Computed values

## CdIn4Sb4S (No. 8), Te replacing Sb (site 4 of 4), 1 in 12
r²SCAN results
remark: doubtful
substitution energy: -0.05 eV

## In10N2As5PSb2 (No. 6)
HSE results
remark: doubtful: it includes the strain energy of another functional's geometry
formation energy from the elements: -0.06 eV/atom

## L21 MnFe2Ge, (1 1 0) surface, 4.0 Å film
GGA-PBEsol results
mean nearest-neighbor separation: 2.450 Å
extent of the slab's atomic coordinates along the surface normal: 2.991 Å
shortest nearest-neighbor distance: 2.407 Å

## SnPbSeTe (No. 5)
HSE results
remark: doubtful: it includes the strain energy of another functional's geometry
ΔE_mix vs. Pmm2 Pb2SeTe and Pmm2 Sn2SeTe: -3.126 meV atom⁻¹

## Ga2Al2BAs5 (No. 160), neutral interstitial As, 40-atom cell
WC results
calculated widest gap in the density of states around EF: 0.247 eV
calculated HOMO-LUMO gap: 0.000 eV

## Mg3SSe2 (No. 9), (0 1 0) surface, 18.6 Å film
GGA-PBEsol results
electron affinity: 3.47 eV

## CaMgZn2Al2 (No. 164), Ga replacing Zn, 1 in 12
r²SCAN results
a-axis lattice constant: 4.400 Å
lattice constant c: 7.095 Å
⟨dNN⟩ (dopant site, 3-fold coordination): 2.562 Å
ΔV_atom/V_atom: 0.080 %

## ScRh6Ga5 (No. 65)
GGA-PBEsol results
formation energy from the elements: -0.82 eV/atom

## Ca2Rh2In7Sn (No. 8), far pair
r²SCAN results
remark: doubtful: the cell, or its vacuum, may be too small for this result
binding energy Eb of the defect pair (negative for attraction): 0.138 eV

## Cr3C2 (No. 167), (0001) surface, 4.5 Å film
DFT-LDA results
surface energy per unit area: 3.60 J/m^2

## CdCN2 (No. 166)
CAM-B3LYP results
calculated widest gap in the density of states around EF: 6.525 eV
calculated HOMO-LUMO gap: 6.525 eV

## Ta3Re3S11Cl (No. 2), far pair
r²SCAN+rVV10 results
density of states N(E) averaged over approximately EF ± 0.4 eV: 0.229 states/eV per atom